- α-cristobalite SiO2(101) with 4.9 single silanols per nm², surface O atom (bonded to Si, and to Si of the adsorbate; 0.4 Å below the adsorbate-free surface's top heavy atom) beside the adsorbed product of the step O-SiCl3* + NH3 → O-SiCl2(NH2)* + HCl (earlier: SiCl4 binds at O-H and loses Cl as HCl), coverage 0.61 per nm²: r²SCAN+rVV10 (remark: the product may have lower forms) bond length O-Si 1.62 Å, bond length O-Si (to the adsorbate) 1.60 Å